{"formula": "Hf6ZrNbN8", "sg": "P3m1", "xc": "PET-OMAD-S (machine-learned potential)", "formation enthalpy [eV per atom]": -1.84}
{"formula": "Hf5ZrC6", "sg": "P-3m1", "xc": "r2SCAN meta-GGA", "length of lattice vector a [Å]": 3.284, "unit-cell parameter c [Å]": 16.12}
{"formula": "CrBO4", "sg": "I-4", "xc": "M06-2X", "calculated HOMO-LUMO energy gap ΔE_HL [eV]": 6.026, "maximum local spin moment [μ_B]": 1.179}
{"formula": "Ti6InBi", "sg": "Pm-3", "case": "neutral He_i center, 32-atom cell, from the pure elements", "xc": "r2SCAN+D3(BJ)-ATM", "formation energy E_f [eV]": 2.69}
{"formula": "NaRaAgAs2", "sg": "F222", "xc": "r2SCAN meta-GGA", "θ_D from the mean sound velocity [K]": 225.2}
{"formula": "TiTaCo2", "sg": "P4/mmm", "case": "(110) facet, 6.0 Å film", "xc": "HSEsol", "density of electronic states g(E) within roughly 0.2 eV on either side of the Fermi level [states/eV per atom]": 0.626}
{"formula": "Y2Pd2Ga", "sg": "P4/mbm", "case": "(101) facet, 11.5 Å film", "xc": "r2SCAN meta-GGA", "vacuum work function [eV]": 3.16}
{"formula": "TaMo2S3Se3", "sg": "Cm", "case": "2D form, 2 layers", "xc": "r2SCAN+D3(BJ)", "remark": "doubtful", "vacuum work function [eV]": 5.71}
{"formula": "Rh2In9", "sg": "P21/c", "case": "(001) surface, 9.7 Å film", "xc": "HSE06 hybrid DFT", "remark": "doubtful: it includes the strain energy of another functional's geometry", "specific surface energy [J m⁻²]": 0.83}
{"formula": "ScNb2Si2", "sg": "P4/mbm", "xc": "DFT (PBEsol)", "volume per atom [A^3/atom]": 16.1}
{"formula": "Ba6Se4S", "sg": "C2/m", "xc": "r2SCAN meta-GGA", "excess enthalpy over a mechanical mixture of C2/m Ba6S5 and C2/m Ba6Se5 [meV atom⁻¹]": 2.670}
{"formula": "nickel metavanadate", "sg": "Amm2", "case": "(010) facet, 10.7 Å film", "xc": "r2SCAN meta-GGA", "net magnetic moment μ [Bohr magnetons per atom]": 0.22}
{"formula": "W3Mo3Al2", "sg": "R32", "case": "Ga substituting for Al, 1 in 8", "xc": "vdW-DF-cx", "remark": "doubtful: it includes the strain energy of another functional's geometry", "substitutional energy [eV]": 0.24}
{"formula": "Ba4In2O", "sg": "I41/amd", "case": "(001) facet, 22.8 Å film", "xc": "HISS", "density of electronic states g(E) within roughly 0.2 eV on either side of the Fermi level [states/eV per atom]": 0.645}
{"formula": "Sr2ZnPBi", "sg": "Cmc21", "case": "(100) surface, 8.8 Å film", "xc": "r2SCAN+rVV10", "calculated E_gap [eV]": 0.77}
{"formula": "Pu2ZnGa3", "sg": "R-3m", "xc": "HSE06 hybrid DFT", "density of electronic states g(E) within roughly 0.4 eV on either side of the Fermi level [states/eV per atom]": 0.636, "near-E_F spin polarization [%]": 56.09, "maximum local spin moment [μ_B]": 4.934}